Calculated properties

We ran r²SCAN on the (10-12) surface of BiRu2O6 in P-31m and found that its surface energy γ is 0.90 J/m2.
We ran r²SCAN on a (01$\bar{1}$1) slab of Li$_{24}$CuZn$_7$P$_4$ in P3m1 and found that its surface energy γ is 0.70 J/m2.
We ran GGA-PBEsol on a (011) slab of Sc$_6$HfZr$_2$ in Amm2 and found that its surface energy γ is 1.46 J/m2.
We ran r²SCAN on a (001) slab of Sm$_5$Pt$_2$Sb in I4/mcm (a different cut) and found that its surface energy γ is 0.77 J/m2.